Relaxed structures from a DFT study of interstitial N at the Si core of the Frank partial of vacancy type in SiC (P63mc)

They can include metastable forms and reference structures, such as a clean host or a free molecule. Learned potentials proposed many of the starting structures, and made any amorphous part.

The defect in the perfect supercell (C384NSi384, charge +3, net moment 0.9 μB), relaxed in r2SCAN:
769
Lattice="15.992 -20.1532 0 15.992 20.1532 0 0 0 12.3107" pbc="T T T"
C 17.765 -15.745 0.002
C 10.658 -13.225 -0.001
C 21.322 -13.233 0
C 8.885 -10.703 -0.001
C 14.216 -10.699 0
C 19.547 -10.705 0
Si 10.662 -10.076 0
Si 15.993 -10.075 0
Si 21.324 -10.079 0
C 15.994 -8.19 -0.001
C 21.324 -8.192 0
Si 12.443 -7.558 -0.001
Si 17.771 -7.558 0
Si 23.1 -7.561 0
C 17.771 -5.666 -0.001
C 23.1 -5.666 0
Si 21.321 -5.042 -0.001
Si 26.649 -5.043 -0.001
C 15.995 -3.153 -0.001
C 21.322 -3.153 0
C 26.65 -3.152 0
Si 19.544 -2.521 -0.001
Si 24.868 -2.522 -0.001
C 14.218 -0.627 -0.001
C 19.543 -0.628 0
C 24.863 -0.627 -0.001
Si 15.994 -0.002 0
Si 21.316 -0.003 0.001
C 15.992 1.886 -0.001
C 21.318 1.885 0
Si 12.443 2.518 -0.001
Si 17.768 2.517 0
Si 23.091 2.519 0
C 7.108 4.411 -0.001
C 17.768 4.411 -0.001
C 23.096 4.412 0
Si 21.318 5.035 -0.001
Si 26.641 5.043 -0.001
C 10.662 6.924 -0.001
C 15.992 6.924 -0.001
C 21.321 6.923 -0.001
Si 24.872 7.557 -0.001
C 8.885 9.449 -0.001
C 14.215 9.449 -0.001
Si 10.662 10.073 0
Si 15.992 10.067 0
C 10.662 11.963 0
C 15.993 11.959 -0.001
Si 12.437 12.59 0
C 12.439 14.49 0
C 16.004 16.998 0.008
Si 14.204 17.621 0.001
Si 15.062 -17.587 1.538
C 15.091 -15.717 1.538
Si 13.311 -15.098 1.538
Si 18.656 -15.112 1.538
C 13.322 -13.219 1.538
C 18.656 -13.23 1.538
Si 11.543 -12.59 1.538
Si 16.88 -12.591 1.538
C 11.549 -10.699 1.538
C 16.882 -10.701 1.538
C 22.212 -10.705 1.538
Si 7.998 -10.082 1.539
Si 13.327 -10.075 1.539
Si 18.659 -10.077 1.539
C 8.002 -8.195 1.538
C 13.329 -8.189 1.538
C 18.659 -8.191 1.538
C 23.989 -8.191 1.538
Si 9.779 -7.561 1.538
Si 15.107 -7.557 1.539
Si 20.436 -7.56 1.539
Si 25.764 -7.561 1.539
C 9.783 -5.667 1.538
C 15.108 -5.665 1.538
C 20.435 -5.666 1.538
C 25.765 -5.665 1.539
Si 8.011 -5.049 1.537
Si 13.332 -5.04 1.537
Si 18.658 -5.041 1.538
Si 23.985 -5.042 1.538
C 2.756 -3.25 1.538
C 8.013 -3.158 1.538
C 13.332 -3.153 1.538
C 18.658 -3.153 1.539
C 23.986 -3.153 1.539
C 29.317 -3.146 1.539
Si 6.245 -2.534 1.537
Si 11.558 -2.522 1.537
Si 16.881 -2.521 1.538
Si 22.206 -2.522 1.538
Si 27.527 -2.522 1.539
N 1.41 -1.02 1.538
C 6.242 -0.634 1.538
C 11.556 -0.627 1.538
C 16.88 -0.627 1.538
C 22.204 -0.627 1.539
C 27.513 -0.624 1.539
C 0.389 -0.267 1.539
Si 2.946 -0.003 1.538
Si 8.022 -0.004 1.538
Si 13.333 -0.002 1.538
Si 18.655 -0.003 1.539
Si 23.974 -0.001 1.54
Si 29.259 0.017 1.539
C 2.642 1.837 1.538
C 8.002 1.884 1.537
C 13.329 1.886 1.538
C 18.655 1.885 1.538
C 23.98 1.886 1.539
C 29.301 1.897 1.539
Si 4.46 2.517 1.538
Si 9.782 2.519 1.538
Si 15.105 2.518 1.539
Si 20.43 2.517 1.539
Si 25.751 2.523 1.539
C 4.435 4.402 1.537
C 9.775 4.412 1.537
C 15.104 4.412 1.538
C 20.432 4.411 1.538
C 25.759 4.414 1.539
Si 8 5.037 1.537
Si 13.328 5.036 1.537
Si 18.655 5.035 1.538
Si 23.98 5.038 1.538
C 7.997 6.923 1.538
C 13.327 6.924 1.538
C 18.657 6.923 1.538
C 23.986 6.924 1.539
Si 6.221 7.555 1.537
Si 11.55 7.555 1.537
Si 16.88 7.553 1.538
Si 22.209 7.553 1.538
C 11.55 9.45 1.538
C 16.881 9.448 1.538
C 22.213 9.447 1.538
Si 7.997 10.073 1.539
Si 13.326 10.07 1.539
Si 18.66 10.065 1.539
C 13.327 11.962 1.538
C 18.664 11.956 1.538
Si 15.103 12.581 1.539
Si 20.453 12.565 1.538
C 15.104 14.483 1.538
C 20.472 14.453 1.538
Si 18.705 15.029 1.538
Si 13.322 15.105 1.538
Si 16.979 17.357 1.538
C 15.955 -18.188 3.101
Si 17.767 -17.63 3.091
C 17.765 -15.746 3.073
Si 15.987 -15.102 3.079
C 10.658 -13.225 3.078
C 15.991 -13.223 3.078
C 21.322 -13.233 3.075
Si 14.212 -12.588 3.077
Si 19.547 -12.596 3.076
C 8.885 -10.703 3.078
C 14.216 -10.699 3.077
C 19.547 -10.705 3.077
Si 10.662 -10.076 3.078
Si 15.993 -10.075 3.078
Si 21.324 -10.079 3.078
C 10.665 -8.19 3.077
C 15.994 -8.19 3.077
C 21.324 -8.192 3.077
Si 7.118 -7.568 3.079
Si 12.443 -7.558 3.078
Si 17.771 -7.558 3.078
Si 23.1 -7.561 3.078
C 7.124 -5.673 3.078
C 12.445 -5.665 3.077
C 17.771 -5.666 3.077
C 23.1 -5.666 3.078
Si 5.354 -5.061 3.079
Si 10.67 -5.042 3.076
Si 15.995 -5.04 3.076
Si 21.321 -5.042 3.077
Si 26.649 -5.043 3.077
C 5.361 -3.169 3.08
C 10.671 -3.154 3.077
C 15.995 -3.153 3.077
C 21.322 -3.153 3.078
C 26.65 -3.152 3.078
Si 3.599 -2.563 3.091
Si 8.899 -2.525 3.078
Si 14.219 -2.521 3.076
Si 19.544 -2.521 3.077
Si 24.868 -2.522 3.078
C 3.618 -0.652 3.107
C 8.896 -0.629 3.079
C 14.218 -0.627 3.077
C 19.543 -0.627 3.078
C 24.863 -0.627 3.079
C 30.126 -0.626 3.096
Si 5.397 -0.004 3.095
Si 10.674 -0.002 3.078
Si 15.994 -0.002 3.078
Si 21.316 -0.003 3.079
Si 26.626 0.003 3.081
C 5.337 1.88 3.078
C 10.665 1.886 3.077
C 15.992 1.886 3.077
C 21.318 1.885 3.078
C 26.642 1.889 3.079
Si 7.122 2.52 3.077
Si 12.443 2.518 3.077
Si 17.768 2.517 3.078
Si 23.091 2.519 3.078
Si 28.407 2.532 3.083
C 7.108 4.411 3.076
C 12.44 4.412 3.076
C 17.768 4.411 3.077
C 23.096 4.412 3.078
C 28.423 4.421 3.079
Si 5.333 5.035 3.078
Si 10.664 5.037 3.076
Si 15.991 5.035 3.076
Si 21.318 5.035 3.077
Si 26.641 5.043 3.078
C 10.662 6.924 3.077
C 15.992 6.924 3.077
C 21.321 6.923 3.078
Si 8.886 7.556 3.076
Si 14.215 7.554 3.076
Si 19.544 7.552 3.077
Si 24.872 7.557 3.077
C 8.885 9.449 3.077
C 14.215 9.449 3.077
C 19.547 9.447 3.078
Si 10.662 10.073 3.078
Si 15.992 10.067 3.078
Si 21.327 10.065 3.08
C 10.662 11.963 3.077
C 15.993 11.959 3.078
C 21.331 11.952 3.081
Si 12.437 12.59 3.078
Si 17.773 12.574 3.081
C 12.439 14.49 3.077
C 17.777 14.474 3.077
Si 15.993 15.077 3.083
C 16.004 16.998 3.069
Si 14.204 17.621 3.076
Si 31.789 0.139 3.277
C 15.091 -15.711 4.625
Si 13.31 -15.097 4.619
Si 18.659 -15.113 4.616
C 13.322 -13.218 4.617
C 18.656 -13.23 4.615
Si 11.543 -12.589 4.616
Si 16.881 -12.59 4.616
C 11.55 -10.699 4.616
C 16.882 -10.7 4.616
C 22.212 -10.705 4.615
Si 7.998 -10.081 4.618
Si 13.327 -10.074 4.617
Si 18.659 -10.077 4.617
C 8.001 -8.193 4.617
C 13.329 -8.189 4.616
C 18.659 -8.191 4.616
C 23.989 -8.192 4.616
Si 9.779 -7.56 4.617
Si 15.107 -7.557 4.616
Si 20.436 -7.56 4.617
Si 25.764 -7.561 4.617
C 9.782 -5.667 4.616
C 15.108 -5.665 4.616
C 20.436 -5.666 4.616
C 25.765 -5.665 4.617
Si 8.009 -5.046 4.617
Si 13.332 -5.04 4.615
Si 18.658 -5.041 4.615
Si 23.985 -5.042 4.616
C 2.67 -3.15 4.614
C 8.011 -3.157 4.618
C 13.333 -3.153 4.616
C 18.658 -3.153 4.616
C 23.986 -3.153 4.617
C 29.321 -3.152 4.615
Si 6.242 -2.531 4.622
Si 11.558 -2.521 4.616
Si 16.882 -2.521 4.615
Si 22.206 -2.522 4.616
Si 27.532 -2.525 4.618
C 0.872 -0.609 4.598
C 6.244 -0.634 4.629
C 11.556 -0.627 4.616
C 16.88 -0.627 4.616
C 22.204 -0.627 4.617
C 27.511 -0.627 4.624
Si 2.672 0.006 4.616
Si 8.02 -0.003 4.622
Si 13.333 -0.002 4.617
Si 18.655 -0.003 4.617
Si 23.974 -0.001 4.619
C 2.663 1.885 4.615
C 8.001 1.884 4.616
C 13.329 1.886 4.615
C 18.655 1.885 4.616
C 23.979 1.886 4.617
C 29.301 1.897 4.625
Si 4.45 2.52 4.619
Si 9.781 2.519 4.616
Si 15.105 2.518 4.617
Si 20.429 2.517 4.617
Si 25.75 2.523 4.619
C 4.441 4.409 4.615
C 9.774 4.412 4.615
C 15.104 4.412 4.616
C 20.431 4.411 4.616
C 25.759 4.415 4.617
Si 7.999 5.037 4.615
Si 13.328 5.036 4.615
Si 18.654 5.035 4.615
Si 23.98 5.038 4.616
C 7.997 6.923 4.615
C 13.327 6.925 4.616
C 18.656 6.923 4.617
C 23.986 6.924 4.617
Si 6.221 7.555 4.615
Si 11.55 7.555 4.615
Si 16.88 7.553 4.616
Si 22.209 7.553 4.617
C 16.881 9.449 4.617
C 22.213 9.447 4.618
C 11.55 9.45 4.616
Si 7.997 10.073 4.617
Si 13.327 10.072 4.617
Si 18.66 10.067 4.618
C 13.327 11.963 4.616
C 18.661 11.958 4.618
Si 15.104 12.585 4.618
Si 20.44 12.585 4.617
C 15.104 14.488 4.619
C 20.441 14.485 4.615
Si 13.323 15.107 4.617
Si 18.665 15.101 4.618
Si 16.886 17.632 4.613
Si 15.067 -17.581 4.658
Si 29.258 0.011 4.657
C 15.995 17.008 6.15
C 15.983 -18.257 6.158
Si 17.767 -17.626 6.159
C 17.765 -15.738 6.154
Si 15.991 -15.098 6.161
C 10.658 -13.225 6.155
C 15.992 -13.219 6.156
C 21.323 -13.231 6.154
Si 14.212 -12.588 6.155
Si 19.547 -12.596 6.154
C 8.885 -10.703 6.156
C 14.216 -10.699 6.155
C 19.547 -10.704 6.154
Si 10.662 -10.076 6.156
Si 15.994 -10.074 6.155
Si 21.324 -10.079 6.155
C 10.665 -8.19 6.155
C 15.994 -8.189 6.154
C 21.324 -8.192 6.155
Si 7.113 -7.562 6.155
Si 12.442 -7.557 6.155
Si 17.772 -7.558 6.155
Si 23.1 -7.561 6.156
C 7.113 -5.666 6.154
C 12.444 -5.665 6.155
C 17.772 -5.665 6.155
C 23.1 -5.666 6.155
Si 5.339 -5.046 6.155
Si 10.67 -5.041 6.154
Si 15.995 -5.04 6.154
Si 21.322 -5.042 6.154
Si 26.65 -5.044 6.155
C 5.336 -3.154 6.154
C 10.67 -3.153 6.155
C 15.996 -3.153 6.155
C 21.322 -3.154 6.155
C 26.652 -3.153 6.156
Si 3.563 -2.524 6.157
Si 8.898 -2.523 6.156
Si 14.22 -2.521 6.154
Si 19.544 -2.521 6.154
Si 24.869 -2.523 6.156
C 3.55 -0.627 6.151
C 8.895 -0.629 6.158
C 14.219 -0.627 6.154
C 19.542 -0.628 6.155
C 24.863 -0.627 6.158
C 30.198 -0.622 6.158
Si 5.339 -0.003 6.156
Si 10.673 -0.002 6.156
Si 15.994 -0.002 6.155
Si 21.315 -0.003 6.156
Si 26.627 0.002 6.165
Si 31.971 0.01 6.175
C 5.331 1.883 6.154
C 10.665 1.886 6.154
C 15.992 1.886 6.154
C 21.317 1.885 6.155
C 26.639 1.889 6.158
Si 7.114 2.518 6.155
Si 12.443 2.518 6.155
Si 17.768 2.517 6.156
Si 23.089 2.519 6.156
Si 28.406 2.532 6.164
C 7.108 4.41 6.154
C 12.439 4.412 6.154
C 17.768 4.411 6.155
C 23.095 4.412 6.155
C 28.421 4.42 6.157
Si 5.334 5.037 6.154
Si 10.664 5.036 6.154
Si 15.991 5.036 6.154
Si 21.317 5.036 6.155
Si 26.641 5.044 6.156
C 10.662 6.924 6.154
C 15.992 6.924 6.155
C 21.321 6.923 6.156
Si 8.886 7.556 6.154
Si 14.215 7.555 6.154
Si 19.544 7.553 6.155
Si 24.872 7.558 6.155
C 8.885 9.449 6.155
C 19.547 9.448 6.156
C 14.216 9.451 6.155
Si 10.662 10.073 6.156
Si 15.993 10.071 6.156
Si 21.325 10.071 6.156
C 10.662 11.963 6.155
C 15.994 11.963 6.155
C 21.326 11.961 6.155
Si 12.437 12.591 6.156
Si 17.772 12.588 6.156
C 12.439 14.489 6.155
C 17.772 14.489 6.154
Si 15.996 15.11 6.156
Si 14.211 17.631 6.157
Si 15.09 -17.619 7.694
C 15.097 -15.732 7.693
Si 13.318 -15.104 7.693
Si 18.659 -15.111 7.693
C 13.324 -13.222 7.694
C 18.657 -13.228 7.693
Si 11.545 -12.591 7.693
Si 16.882 -12.587 7.693
C 11.551 -10.7 7.694
C 16.882 -10.698 7.694
C 22.212 -10.705 7.694
Si 7.997 -10.079 7.694
Si 13.327 -10.074 7.694
Si 18.66 -10.076 7.694
C 8 -8.191 7.693
C 13.33 -8.189 7.693
C 18.659 -8.191 7.693
C 23.989 -8.192 7.694
Si 9.777 -7.559 7.694
Si 15.107 -7.557 7.694
Si 20.436 -7.56 7.694
Si 25.764 -7.561 7.694
C 9.778 -5.665 7.693
C 15.108 -5.665 7.693
C 20.436 -5.666 7.694
C 25.765 -5.666 7.694
Si 8.004 -5.043 7.692
Si 13.333 -5.04 7.692
Si 18.658 -5.041 7.693
Si 23.985 -5.043 7.694
C 2.668 -3.151 7.693
C 8.002 -3.153 7.693
C 13.333 -3.153 7.693
C 18.658 -3.153 7.694
C 23.986 -3.154 7.694
C 29.318 -3.15 7.694
Si 6.229 -2.525 7.693
Si 11.559 -2.521 7.692
Si 16.882 -2.521 7.693
Si 22.206 -2.522 7.694
Si 27.535 -2.522 7.694
C 0.889 -0.624 7.694
C 6.221 -0.629 7.693
C 11.558 -0.627 7.693
C 16.88 -0.627 7.694
C 22.202 -0.628 7.695
C 27.531 -0.624 7.694
Si 2.67 0.002 7.693
Si 8.005 -0.003 7.693
Si 13.334 -0.002 7.694
Si 18.655 -0.003 7.695
Si 23.972 -0.001 7.695
Si 29.3 0.006 7.694
C 2.663 1.887 7.693
C 7.998 1.884 7.693
C 13.329 1.886 7.693
C 18.654 1.885 7.694
C 23.977 1.887 7.694
C 29.308 1.894 7.694
Si 4.446 2.52 7.693
Si 9.778 2.518 7.693
Si 15.105 2.518 7.694
Si 20.429 2.517 7.695
Si 25.747 2.524 7.695
C 4.441 4.411 7.693
C 9.774 4.411 7.693
C 15.104 4.412 7.693
C 20.431 4.411 7.694
C 25.757 4.416 7.694
Si 7.999 5.036 7.692
Si 13.328 5.036 7.692
Si 18.654 5.035 7.693
Si 23.979 5.039 7.693
C 7.996 6.923 7.693
C 13.327 6.925 7.693
C 18.656 6.923 7.694
C 23.985 6.925 7.694
Si 6.221 7.556 7.693
Si 11.55 7.556 7.693
Si 16.88 7.554 7.693
Si 22.208 7.555 7.693
C 16.881 9.45 7.694
C 22.212 9.449 7.694
C 11.551 9.451 7.694
Si 7.997 10.073 7.694
Si 13.327 10.073 7.694
Si 18.659 10.071 7.694
C 13.328 11.964 7.694
C 18.66 11.962 7.693
Si 15.105 12.592 7.694
Si 20.439 12.59 7.694
C 15.106 14.493 7.694
C 20.438 14.487 7.693
Si 13.325 15.11 7.694
Si 18.664 15.108 7.693
Si 16.885 17.629 7.693
C 15.983 -18.257 9.229
Si 17.767 -17.626 9.228
C 17.765 -15.738 9.233
Si 15.991 -15.098 9.225
C 10.658 -13.225 9.232
C 15.992 -13.219 9.231
C 21.323 -13.231 9.232
Si 14.212 -12.588 9.231
Si 19.547 -12.596 9.232
C 8.885 -10.703 9.232
C 14.216 -10.699 9.232
C 19.547 -10.704 9.233
Si 10.662 -10.076 9.232
Si 15.994 -10.074 9.233
Si 21.324 -10.079 9.233
C 10.665 -8.19 9.231
C 15.994 -8.189 9.232
C 21.324 -8.192 9.233
Si 7.113 -7.562 9.232
Si 12.442 -7.557 9.232
Si 17.772 -7.558 9.233
Si 23.1 -7.561 9.233
C 7.113 -5.666 9.232
C 12.444 -5.665 9.231
C 17.772 -5.665 9.232
C 23.1 -5.666 9.233
Si 5.339 -5.046 9.23
Si 10.67 -5.041 9.23
Si 15.995 -5.04 9.231
Si 21.322 -5.042 9.232
Si 26.65 -5.044 9.232
C 5.336 -3.154 9.232
C 10.67 -3.153 9.23
C 15.996 -3.153 9.232
C 21.322 -3.154 9.233
C 26.652 -3.153 9.232
Si 3.563 -2.524 9.229
Si 8.898 -2.523 9.229
Si 14.22 -2.521 9.231
Si 19.544 -2.521 9.232
Si 24.869 -2.523 9.232
C 3.55 -0.627 9.236
C 8.895 -0.628 9.227
C 14.219 -0.627 9.232
C 19.542 -0.628 9.233
C 24.863 -0.627 9.231
C 30.198 -0.622 9.231
Si 5.339 -0.003 9.23
Si 10.673 -0.002 9.23
Si 15.994 -0.002 9.233
Si 21.315 -0.003 9.234
Si 26.627 0.002 9.225
Si 31.971 0.01 9.213
C 5.331 1.883 9.232
C 10.665 1.886 9.231
C 15.992 1.886 9.232
C 21.317 1.885 9.233
C 26.639 1.889 9.231
Si 7.114 2.518 9.231
Si 12.443 2.518 9.232
Si 17.768 2.517 9.233
Si 23.089 2.519 9.234
Si 28.406 2.532 9.225
C 7.108 4.41 9.232
C 12.439 4.412 9.232
C 17.768 4.411 9.232
C 23.095 4.412 9.233
C 28.421 4.42 9.231
Si 5.334 5.037 9.23
Si 10.664 5.036 9.231
Si 15.991 5.036 9.231
Si 21.317 5.036 9.232
Si 26.641 5.044 9.231
C 10.662 6.924 9.232
C 15.992 6.924 9.232
C 21.321 6.923 9.232
Si 8.886 7.556 9.231
Si 14.215 7.555 9.232
Si 19.544 7.553 9.232
Si 24.872 7.558 9.232
C 8.885 9.449 9.232
C 19.547 9.448 9.232
C 14.216 9.451 9.232
Si 10.662 10.073 9.233
Si 15.993 10.071 9.233
Si 21.325 10.071 9.232
C 10.662 11.963 9.233
C 15.994 11.963 9.232
C 21.326 11.961 9.231
Si 12.437 12.591 9.232
Si 17.772 12.588 9.232
C 12.439 14.489 9.232
C 17.772 14.489 9.232
Si 15.996 15.11 9.231
C 15.995 17.008 9.238
Si 14.211 17.631 9.231
Si 15.067 -17.581 10.729
Si 29.258 0.011 10.731
C 15.091 -15.711 10.761
Si 13.31 -15.097 10.768
Si 18.659 -15.113 10.77
C 13.322 -13.218 10.771
C 18.656 -13.23 10.772
Si 11.543 -12.589 10.771
Si 16.881 -12.59 10.77
C 11.55 -10.699 10.771
C 16.882 -10.7 10.771
C 22.212 -10.705 10.772
Si 7.998 -10.081 10.771
Si 13.327 -10.074 10.772
Si 18.659 -10.077 10.772
C 8.001 -8.193 10.769
C 13.329 -8.189 10.771
C 18.659 -8.191 10.771
C 23.989 -8.192 10.771
Si 9.779 -7.56 10.77
Si 15.107 -7.557 10.772
Si 20.436 -7.56 10.772
Si 25.764 -7.561 10.772
C 9.782 -5.667 10.769
C 15.108 -5.665 10.771
C 20.436 -5.666 10.772
C 25.765 -5.665 10.772
Si 8.009 -5.046 10.768
Si 13.332 -5.04 10.77
Si 18.658 -5.041 10.771
Si 23.985 -5.042 10.771
C 2.67 -3.15 10.772
C 8.011 -3.157 10.768
C 13.333 -3.153 10.77
C 18.658 -3.153 10.772
C 23.986 -3.153 10.772
C 29.321 -3.152 10.773
Si 6.242 -2.531 10.763
Si 11.558 -2.521 10.769
Si 16.882 -2.521 10.771
Si 22.206 -2.522 10.771
Si 27.532 -2.525 10.77
C 0.873 -0.609 10.789
C 6.244 -0.634 10.757
C 11.556 -0.627 10.769
C 16.88 -0.627 10.771
C 22.204 -0.627 10.772
C 27.512 -0.627 10.765
Si 2.672 0.006 10.77
Si 8.02 -0.003 10.764
Si 13.333 -0.002 10.771
Si 18.655 -0.003 10.773
Si 23.974 -0.001 10.771
C 2.664 1.885 10.771
C 8.001 1.885 10.769
C 13.329 1.886 10.77
C 18.655 1.885 10.772
C 23.979 1.886 10.771
C 29.301 1.897 10.764
Si 4.45 2.52 10.768
Si 9.781 2.519 10.77
Si 15.105 2.518 10.771
Si 20.429 2.517 10.773
Si 25.75 2.523 10.77
C 4.441 4.409 10.771
C 9.774 4.412 10.77
C 15.104 4.412 10.771
C 20.431 4.411 10.772
C 25.759 4.415 10.771
Si 7.999 5.037 10.769
Si 13.328 5.036 10.77
Si 18.654 5.035 10.771
Si 23.98 5.038 10.771
C 7.997 6.923 10.771
C 13.327 6.925 10.771
C 18.656 6.923 10.771
C 23.986 6.924 10.771
Si 6.221 7.555 10.771
Si 11.55 7.555 10.77
Si 16.88 7.553 10.77
Si 22.209 7.553 10.77
C 16.881 9.449 10.771
C 22.213 9.447 10.769
C 11.55 9.45 10.771
Si 7.997 10.073 10.772
Si 13.327 10.072 10.772
Si 18.66 10.067 10.77
C 13.327 11.963 10.771
C 18.661 11.958 10.769
Si 15.104 12.585 10.77
Si 20.44 12.585 10.77
C 15.104 14.488 10.768
C 20.441 14.485 10.771
Si 13.323 15.107 10.77
Si 18.665 15.101 10.768
Si 16.886 17.632 10.774
Si 31.789 0.14 12.111
C 15.955 -18.187 12.286
Si 17.767 -17.63 12.295
Si 15.987 -15.102 12.307
C 15.991 -13.223 12.309
Si 14.212 -12.588 12.309
Si 19.547 -12.596 12.309
C 10.665 -8.19 12.309
Si 7.118 -7.568 12.309
C 7.124 -5.673 12.307
C 12.445 -5.665 12.309
Si 5.354 -5.061 12.306
Si 10.67 -5.042 12.308
Si 15.995 -5.04 12.309
C 5.361 -3.169 12.306
C 10.671 -3.154 12.309
Si 3.599 -2.563 12.295
Si 8.899 -2.525 12.307
Si 14.219 -2.521 12.309
C 3.618 -0.652 12.279
C 8.896 -0.629 12.307
C 30.126 -0.626 12.292
Si 5.397 -0.004 12.291
Si 10.674 -0.002 12.309
Si 26.626 0.003 12.308
C 5.337 1.88 12.308
C 10.665 1.886 12.309
C 26.642 1.889 12.309
Si 7.122 2.52 12.309
Si 28.407 2.532 12.305
C 12.44 4.412 12.309
C 28.423 4.421 12.309
Si 5.333 5.035 12.307
Si 10.664 5.037 12.308
Si 15.991 5.035 12.309
Si 8.886 7.556 12.309
Si 14.215 7.554 12.309
Si 19.544 7.552 12.309
C 19.547 9.447 12.309
Si 21.327 10.065 12.308
C 21.331 11.952 12.305
Si 17.773 12.574 12.307
C 17.777 14.474 12.309
Si 15.993 15.077 12.304
